Calculated properties

[HSE06-D3(BJ)//r2SCAN+rVV10] H-terminated Si(100)-(2×1) with one H per dimer atom, reaction Si-H* + InEt3 → Si-InEt2* + C2H6 (ligand exchange on a hydrogen-ended surface), lateral cell size 1.18 nm² (remark: not checked against measurements): activation barrier (from the adsorbed state) = 0.93 eV, transition-state energy (relative to the separated reactants) = 0.10 eV, reverse barrier (from the adsorbed products) = 1.96 eV, overall barrier (largest rise from any state to a later one, desorption included) = 0.93 eV
[HSE06-D3(BJ)//r2SCAN+rVV10] hydroxylated wurtzite ZnO(10-10), with 3.0 terminal OH, 3.0 bridging OH and 3.0 H2O per nm², etch step *Zn + *OH + HF(g) → *Zn-F + H2O(g) (HF turning OH into H2O), 1.34 nm² slab model (remark: not checked against measurements): activation barrier (from the adsorbed state) = 0.20 eV, transition-state energy (relative to the separated reactants) = -0.60 eV, reverse barrier (from the adsorbed products) = 0.40 eV, overall barrier (largest rise from any state to a later one, desorption included) = 0.70 eV
[r2SCAN+rVV10] low-cristobalite SiO2(101) carrying 4.9 single (Q³) SiOH groups per 100 Å², reaction O-SiMe2Cl* + H2O → O-SiMe2(OH)* + HCl (co-reactant's ligand exchange; following O-H* + SiMe2Cl2 → O-SiMe2Cl* + HCl; the grafted Si is bonded to one O of the surface), lateral cell size 1.63 nm² (remark: this method missed its lab check on barriers; a higher saddle may lie on the way): activation barrier (from the adsorbed state) = 1.01 eV, transition-state energy (relative to the separated reactants) = 0.26 eV, reverse barrier (from the adsorbed products) = 0.95 eV
[rev-vdW-DF2//r2SCAN+rVV10] rebonded SB step model of otherwise clean Si(001)-(2 × 1), reaction Br* + H* → HBr(g) (recombinative desorption) at the two atoms of the upper terrace's last dimer (Ge-Br and Ge-H), lateral cell area of 4.73 nm² (remark: r2SCAN+rVV10 missed its lab check on barriers; a structure isn't fully relaxed; no saddle was found; the steps were kept buckled, though a level form with spins is lower in some methods): activation barrier = 1.78 eV
[rev-vdW-DF2//r2SCAN+rVV10] slab of Ge(111) whose top-layer atoms are each capped with one H, etch step (*Ge)2GeF2 + HF(g) + H2O(g) → (*Ge)GeF3 + *GeH + H2O(g) (HF breaking the Ge-Ge back bond, with H2O as the proton's relay; once the site has reacted with 1 HF), 1.25 nm² slab model (remark: r2SCAN+rVV10 missed its lab check on barriers; a lower path may exist): activation barrier (from the adsorbed state) = 1.84 eV, transition-state energy (relative to the separated reactants) = 0.91 eV, reverse barrier (from the adsorbed products) = 1.11 eV
[rev-vdW-DF2//r2SCAN+rVV10] fluorinated α-Al2O3(0001) with 15.3 F/nm², ligand transfer F* + SnCl4 → Cl* + SnFCl3, which hands Cl to a top Al atom (originally bonded to 3 O and 3 F), A = 1.37 nm² per surface cell (remark: r2SCAN+rVV10 missed its lab check on barriers; a lower path may exist; a surface atom is also pulled from its site): activation barrier (from the adsorbed state) = 2.46 eV, transition-state energy (relative to the separated reactants) = 2.15 eV, reverse barrier (from an intermediate) = 0.23 eV
[r2SCAN+rVV10] amorphous Zn2SiO4, reaction Si-O + NH3 → Si-NH2 + H-O of one molecule with one Si-O bond, at one 1.65 Å bond picked for a low product, with the attacked Si bonded to 4 O, and the leaving O to 1 Si and 2 Zn at angles of 119° and 123° to the bond (remark: barely checked against measurements; a learned potential made the glass; other bonds change too; probably about 0.2 eV too low, to judge by coupled cluster on molecules; the search is unsure in glasses with a metal; includes the molecule's move from another atom, where it may react more easily): activation barrier (from the molecule's lowest state beside the bond) = 0.35 eV
[r2SCAN+rVV10] hydroxylated monoclinic HfO2(001), with 7.6 bridging OH per nm², reaction O-H* + O-InMe2* → (O)2InMe* + CH4 (later ligand exchange; following O-H* + InMe3 → O-InMe2* + CH4; the grafted In is bonded to two O of the surface), 1.06 nm² cell (remark: this method missed its lab check on barriers): activation barrier = 1.15 eV, reverse barrier (from the adsorbed products) = 1.41 eV
[HSE06-D3(BJ)//r2SCAN+rVV10] β-Si3N4(0001) with 6.0 NH2 and 6.0 NH per nm², reaction N-Ta(NMe2)4* + N2H4 → N-Ta(NMe2)3(NHNH2)* + HNMe2 (co-reactant's ligand exchange; following N-H* + Ta(NMe2)5 → N-Ta(NMe2)4* + HNMe2; the grafted Ta is bonded to one NH of the surface), 1.50 nm² cell (remark: r2SCAN+rVV10 missed its lab check on barriers; a higher saddle may lie on the way): activation barrier (from the adsorbed state) = 1.42 eV, transition-state energy (relative to the separated reactants) = 0.89 eV, reverse barrier (from the adsorbed products) = 0.48 eV, overall barrier (largest rise from any state to a later one, desorption included) = 1.42 eV
[PBE0-D3(BJ) on r2SCAN+rVV10 geometries] LaAlO3 (amorphous), reaction Al-O + NH3 → Al-NH2 + H-O of one molecule with one Al-O bond, for the bond with the lowest-energy transition state found (remark: barely checked against measurements; a learned potential made the glass; probably about 0.2 eV too low, to judge by coupled cluster on molecules; the search is unsure in glasses with a metal): activation barrier (from the molecule's lowest state beside the bond) = 0.83 eV
[ωB97M-V//r2SCAN+rVV10] HfF4(100), ligand transfer F* + TiCl4 → Cl* + TiFCl3, which hands Cl to a top Hf atom (originally bonded to 6 F; already with 1 Cl in place of as many F), A = 1.52 nm² per surface cell (remark: r2SCAN+rVV10 missed its lab check on barriers; a lower path may exist; the barrier may be largely the molecule's release from another site): activation barrier (from the adsorbed state) = 1.04 eV, transition-state energy (relative to the separated reactants) = 0.06 eV, reverse barrier (from the adsorbed products) = 0.45 eV
[RPBE//r2SCAN+rVV10] GaN(10-10) surface with one NH2 on every surface Ga atom and one H on every surface N atom, etch step *Ga + *NH2 + HF(g) → *Ga-F + NH3(g) (HF turning NH2 into NH3; once the site has reacted with 1 HF), 0.99 nm² slab model (remark: not checked against measurements; a barrierless path may exist; a higher saddle may lie on the way; a lower path may exist; the saddle covers only a later part of the step; the saddle may be that of another motion): activation barrier (from the adsorbed state) = 1.11 eV, transition-state energy (relative to the separated reactants) = 0.77 eV, overall barrier (largest rise from any state to a later one, desorption included) = 1.11 eV
[r2SCAN+rVV10] Pd(111) with a terrace F density of 1.0 per nm², etch step *PdF + *F → PdF2(g) (the Pd is an adatom, and takes F from the terrace), A = 1.05 nm² per surface cell (remark: not checked against measurements; r2SCAN+rVV10's magnetism here may be an artefact; the saddle may be that of another motion): activation barrier = 0.01 eV, reverse barrier (from the adsorbed products) = 0.72 eV
[RPBE//r2SCAN+rVV10] MgO(111), hydroxylated, bridging OH at 13.1 per nm², etch step *Mg + *OH + HF(g) → *Mg-F + H2O(g) (HF turning OH into H2O), 0.91 nm² slab model (remark: not checked against measurements; the saddle may be that of another motion): activation barrier (from the adsorbed state) = 0.75 eV, transition-state energy (relative to the separated reactants) = 0.19 eV, reverse barrier (from the adsorbed products) = 1.52 eV
[rev-vdW-DF2//r2SCAN+rVV10] bare rutile SnO2(110), ligand transfer O* + PF5 → O-PF4* + F*, which hands F to a top Sn atom (originally bonded to 5 O), 1.29 nm² cell (remark: not checked against measurements; sensitive to the slab's thickness; the saddle may be that of another motion): activation barrier (from the adsorbed state) = 0.03 eV, transition-state energy (relative to the separated reactants) = -1.35 eV, reverse barrier = 0.06 eV, overall barrier (largest rise from any state to a later one) = 0.03 eV
[HSE06-D3(BJ)//r2SCAN+rVV10] N-adatom-decorated InN(0001)-(2×2) covered with H apart from the reacting site, reaction Cl* + H* → HCl(g) (recombinative desorption) at an adatom and the nearest rest atom (N-H and In-Cl), lateral cell area of 1.30 nm² (remark: r2SCAN+rVV10 missed its lab check on barriers; a structure isn't fully relaxed; no saddle was found): activation barrier = 4.48 eV